First-principles data

Formula	Symmetry	Method	Remark	Formation energy [eV per atom]
ZrAl₂Mn₃	P4/mmm, tetragonal	PBEsol	doubtful: it relaxed to a cell whose proportions differ from the given one's by over 8%	-0.13
HfSn₂GeO₈	Imm2, orthorhombic	BEEF-vdW	-	-2.09
TiV₂MoO₆	R3, rhombohedral	HSE06	doubtful: it includes the strain energy of another functional's geometry	-2.64
RuPt₂Ag	P4/mmm, tetragonal	optPBE-vdW	-	0.02
SrMg₄Sc	F4̄3m, cubic	r2SCAN+D3(BJ)	-	0.00
LuIn2Te2S2	Cm	r2SCAN+SOC	-	-0.96
K₂HgBr₃Cl	Cm, monoclinic	HSE06	-	-1.39
PbCd₃Se₂Te₂	Cm, monoclinic	PET-OMAD-S (machine-learned potential)	-	-0.39
In₅PAsSb₃	R3m, rhombohedral	PET-OMat-S (machine-learned potential)	-	-0.12
KNaRbIrH₆	F4̄3m, cubic	RPA@r2SCAN	-	-0.31
Zn₃SO₂	Pm, monoclinic	SCAN	doubtful: it includes the strain energy of another functional's geometry	-1.32
LaYNi4In2	P-6m2	GAM	-	-0.25
SrMg₂SbBi	P3m1, trigonal	WC	-	-0.73
CaAgYZn	P4mm, tetragonal	PBEsol	-	-0.31
ZnPd₂Al₄	Cmmm, orthorhombic	HSE06	doubtful: it includes the strain energy of another functional's geometry	-0.57
NaRbBi₂S₄	C2, monoclinic	PBEsol+D3(BJ)	-	-0.81
In3AlP3Sb	R3m	r2SCAN	-	-0.32
Au₄SnSb	C2/m, monoclinic	LDA	doubtful: it includes the strain energy of another functional's geometry	-0.01
Mg₆Se₅S	P6̄2m, hexagonal	PBEsol	-	-1.28
NaGaO₂ (sodium metagallate)	I4̄2d, tetragonal	r2SCAN+D3(BJ)	doubtful: it includes the strain energy of another functional's geometry	-2.02
MgYAgAu	I4/mmm, tetragonal	LDA	-	-0.54
In5AlSb5As	P3m1	PET-OMAD-S (machine-learned potential)	-	-0.09
CdHg₂SSe₂	Cmc2₁, orthorhombic	PET-OMat-S (machine-learned potential)	-	-0.32
Ti4MoPd	P4/mmm	HSE06	doubtful: it includes the strain energy of another functional's geometry	-0.22
Ba₃S₂Te	P3̄m1, trigonal	PBEsol+D3(BJ)	-	-2.08
SrZn2Y	Fm-3m	TPSS	-	-0.15
InAlGa2P2Bi2	Amm2	r2SCAN	-	-0.16
PtNiO₄	P2/m, monoclinic	vdW-DF-cx	-	-0.69
Au5In	P-62m	PET-MAD-S 1.6 (machine-learned potential)	-	-0.08
ZnSn₂	C2/m, monoclinic	LDA	-	0.20
TaAu2	I4/mmm	LDA	-	-0.03
Zr2PtPd	Cmmm	HSE06	doubtful: it includes the strain energy of another functional's geometry	-0.86